Simulation summary

CaTlSbBr2F4 in C2 by DFT (r2SCAN) => mean distance from the F site to its 2 nearest neighbours 2.222 Å
ordered SrBr₀.₇₅Cl₁.₂₅ in Pm, +3.6% shear, axes [100] and [010] by DSH => computed smallest direct gap 8.043 eV
Mg₃Ir₂RhSn₃ in P6̄2m by DFT (PBEsol) (remark: without LO-TO splitting) => highest zone-center phonon 279 cm-1
Pt₃SSe₅ in R3 by SCAN+rVV10 => formation energy -0.52 eV/atom
Au₃Si in Pmm2 by DFT (PBEsol) => density 15.19 g/cm³, mean distance to the nearest neighbour 2.675 Å, lattice constant a 3.146 Å, lattice constant b 4.065 Å, lattice constant c 5.289 Å, mean distance from the Au site to its 12 nearest neighbours 2.916 Å
W₂Ti in Cmmm by DFT (r2SCAN) => volume 15.8 Å³/atom
Nb₂TaMo in Cmm2 by HISS => computed band gap 0.00 eV
MgCdZnTe3 in P1 by TASK => hole mass (harmonic mean over directions) 0.354 m_e